Calculated properties

With HSE06 with r2SCAN's spin-orbit shift, we obtain for the Cu$_{2}$WS$_{4}$/In2Se3-tet vdW heterojunction a calculated lower sheet's gap of 1.50 eV and a calculated upper sheet's gap of 2.48 eV.

Calculations on MgAl2Se4 on GaSe with HSE06 with r2SCAN's spin-orbit shift yield a calculated lower sheet's gap of 2.98 eV and a calculated upper sheet's gap of 2.10 eV.

With HSE06 with r2SCAN's spin-orbit shift, we obtain for the MoTe$_{2}$/GeSe vdW heterojunction a calculated lower sheet's gap of 1.82 eV and a calculated upper sheet's gap of 1.37 eV.

With HSE06 with r2SCAN's spin-orbit shift, we obtain for the Bi$_{2}$Se$_{3}$/WSeS vdW heterojunction a calculated lower sheet's gap of 1.90 eV and a calculated upper sheet's gap of 0.915 eV.

Calculations on the SnS$_{2}$/SnSb$_{2}$Te$_{4}$ vdW heterojunction with HSE06 with r2SCAN's spin-orbit shift (remark: unreliable, as it has next to no gap) yield a calculated lower sheet's gap of 0.585 eV and a calculated upper sheet's gap of 2.46 eV.

Calculations on the MoSi$_{2}$N$_{4}$/SnSb$_{2}$Te$_{4}$ vdW heterojunction with HSE06 with r2SCAN's spin-orbit shift yield a calculated lower sheet's gap of 0.585 eV and a calculated upper sheet's gap of 2.40 eV.

With HSE06 with r2SCAN's spin-orbit shift, we obtain for the CdBr$_{2}$/WSi$_{2}$N$_{4}$ vdW heterojunction a calculated lower sheet's gap of 2.73 eV and a calculated upper sheet's gap of 4.38 eV.

With HSE06 with r2SCAN's spin-orbit shift, we obtain for the InOBr/MoTe$_{2}$ vdW heterojunction a calculated lower sheet's gap of 1.37 eV and a calculated upper sheet's gap of 3.65 eV.

With HSE06 with r2SCAN's spin-orbit shift, we obtain for the BN/SnS vdW heterojunction a calculated lower sheet's gap of 2.13 eV and a calculated upper sheet's gap of 5.65 eV.

Calculations on the CF/SiH vdW heterojunction with HSE06 with r2SCAN's spin-orbit shift yield a calculated lower sheet's gap of 2.91 eV and a calculated upper sheet's gap of 4.91 eV.

With HSE06 with r2SCAN's spin-orbit shift, we obtain for the Mo$_{0.25}$W$_{0.75}$Se$_{2}$/MoSSe vdW heterojunction a calculated lower sheet's gap of 1.94 eV and a calculated upper sheet's gap of 1.74 eV.

Calculations on BiTeI on ZrSeS with HSE06 with r2SCAN's spin-orbit shift yield a calculated lower sheet's gap of 1.38 eV and a calculated upper sheet's gap of 1.17 eV.

With HSE06 with r2SCAN's spin-orbit shift, we obtain for GeH on HfSSe (remark: unreliable, as it has next to no gap) a calculated lower sheet's gap of 1.41 eV and a calculated upper sheet's gap of 1.95 eV.

Calculations on the HfSeS/HfSe$_{2}$ vdW heterojunction with HSE06 with r2SCAN's spin-orbit shift yield a calculated lower sheet's gap of 1.13 eV and a calculated upper sheet's gap of 1.41 eV.

With HSE06 with r2SCAN's spin-orbit shift, we obtain for the In2Se3-tet/GaS vdW heterojunction a calculated lower sheet's gap of 3.30 eV and a calculated upper sheet's gap of 1.50 eV.

Calculations on the BiITe/MoS$_{2}$ vdW heterojunction with HSE06 with r2SCAN's spin-orbit shift yield a calculated lower sheet's gap of 2.07 eV and a calculated upper sheet's gap of 1.17 eV.

With HSE06 with r2SCAN's spin-orbit shift, we obtain for the WSTe/ZrSSe vdW heterojunction (remark: unreliable, as it has next to no gap) a calculated lower sheet's gap of 1.38 eV and a calculated upper sheet's gap of 1.65 eV.

Calculations on the CF/BiTeCl vdW heterojunction with HSE06 with r2SCAN's spin-orbit shift yield a calculated lower sheet's gap of 1.54 eV and a calculated upper sheet's gap of 4.91 eV.

With HSE06 with r2SCAN's spin-orbit shift, we obtain for WTeS on BiTeBr a calculated lower sheet's gap of 1.41 eV and a calculated upper sheet's gap of 1.65 eV.

With HSE06 with r2SCAN's spin-orbit shift, we obtain for the WSeS/MoSSe vdW heterojunction a calculated lower sheet's gap of 1.94 eV and a calculated upper sheet's gap of 1.90 eV.

Calculations on the MoSTe/PtSTe vdW heterojunction with HSE06 with r2SCAN's spin-orbit shift yield a calculated lower sheet's gap of 1.23 eV and a calculated upper sheet's gap of 1.49 eV.

Calculations on the WS$_{2}$/BiOI vdW heterojunction with HSE06 with r2SCAN's spin-orbit shift yield a calculated lower sheet's gap of 2.01 eV and a calculated upper sheet's gap of 2.04 eV.

Calculations on BN on ZrSSe with HSE06 with r2SCAN's spin-orbit shift yield a calculated lower sheet's gap of 1.38 eV and a calculated upper sheet's gap of 5.65 eV.

With HSE06 with r2SCAN's spin-orbit shift, we obtain for MgPSe3 on SnS a calculated lower sheet's gap of 2.13 eV and a calculated upper sheet's gap of 3.04 eV.